{"formula": "SbAl4PAs4", "sg": "Imm2", "case": "pressure: 4 GPa", "xc": "GFN1-xTB (tight binding)", "atomic volume [Å^3/atom]": 21.8}
{"formula": "ZrVFe3Co", "sg": "R3m", "xc": "DFT-PBEsol", "remark": "doubtful", "atomic volume [Å^3/atom]": 12.4}